At the r2SCAN level, theta-phase CuAl2, (112)[1-10] symmetric tilt GB, Si on Al site (substituting for Al 1.3 Å from the boundary plane, one solute atom per 0.83 nm²) (remark: not checked against measurements) shows an energy of the segregated solute minus that of the solute on a substitutional site in bulk CuAl2 of 0.04 eV.